single ruthenium adatom on Mo(110) whose surface layer is a quarter Ni / PBEsol (remark: not checked against measurements; the added element's arrangement is assumed) / adatom migration barrier for hopping in the most favourable direction: 0.817 eV / activation barrier for atomic exchange between the adatom and the surface layer: 0.951 eV